- NiCo3Ge8 [C2], V_Ge^{0} defect (site 2 of 4), 36-atom cell, from the pure elements: DFT (r2SCAN) E_f 1.4 eV
- ordered Sn0.25Ge0.25Si0.5O2 [P2/m], V_O^{0} defect (next to 2 Si), 48-atom cell, from the pure elements: hybrid DFT (HSE06) (remark: doubtful: it includes the strain energy of another functional's geometry) E_f 4.2 eV
- ordered Sc3SiTe1.5Se0.5 [P-1], Se_Te^{0} defect (site 1 of 2), 36-atom cell, from the pure elements: r2SCAN+SOC (remark: doubtful: it includes the strain energy of another functional's geometry) E_f -0.9 eV
- GaIn2N3 [P31m], In_Ga^{0} defect, 36-atom cell, from the pure elements: DFT (PBEsol) E_f 1.1 eV
- Pt2GaSi [P21/m], neutral Ga-on-Si antisite, 32-atom cell, from the pure elements: DFT (r2SCAN) E_f 0.1 eV
- Sr3ZnN [Pm-3m], neutral Zn vacancy, 35-atom cell, from the pure elements: DFT (PBEsol) E_f 0.4 eV
- Co3Fe2Ge [P-3m1], V_Co^{0} defect (next to 5 Fe and 3 Ge), 36-atom cell, from the pure elements: GAM (remark: doubtful: it includes the strain energy of another functional's geometry) E_f 1.9 eV
- GaNi2Y [P63/mmc], V_Ni^{0} defect, 32-atom cell, from the pure elements: r2SCAN+rVV10 E_f 0.9 eV
- ordered Ba0.5Sr0.25Ca0.25Se [P2/m], V_Se^{0} defect (next to 3 Ba, 1 Ca and 2 Sr), 32-atom cell, from the pure elements: DFT (r2SCAN) E_f 5.2 eV
- CuIr4Y2P3 [P-4m2], V_Cu^{0} defect, 40-atom cell, from the pure elements: vdW-DF-cx (remark: doubtful: it includes the strain energy of another functional's geometry) E_f -0.3 eV
- KBr3 [R-3m], V_Br^{0} defect (4-fold site), 32-atom cell, Br-rich: DFT (PBEsol) E_f 1.4 eV
- Pd2LaBaAs2 [P-3m1], Pd_As^{0} defect, 24-atom cell, from the pure elements: DFT (PBEsol) E_f 2.1 eV
- SnPt2S2Se4 [C2/m], neutral Pt-on-S antisite, 27-atom cell, from the pure elements: r2SCAN+rVV10 E_f 1.7 eV
- Hf2TaNb3C6 [P-3m1], neutral Ta-on-Hf antisite, 36-atom cell, from the pure elements: DFT (r2SCAN) E_f 0.9 eV
- Zr3Nb4N7 [Cm], neutral Zr vacancy (site 1 of 3), 42-atom cell, from the pure elements: DFT (PBEsol) E_f 2.8 eV
- AlSc5N6 [Pmmm], V_Sc^{0} defect (site 1 of 3), 48-atom cell, from the pure elements: r2SCAN+D3(BJ) E_f 10.4 eV